LiCu2VO4 (space group I-42m), temperature: 900, carriers: electrons, doping: 19
functional: r2SCAN meta-GGA
polar phonon's effective energy: 53 meV
longitudinal modulus, as AMSET was given it: 140 GPa

thenardite-type Cd₂SiO₄, temperature: 300, carriers: electrons, doping: 19
functional: r2SCAN meta-GGA
polar phonon's effective energy: 47 meV
longitudinal modulus, as AMSET was given it: 190 GPa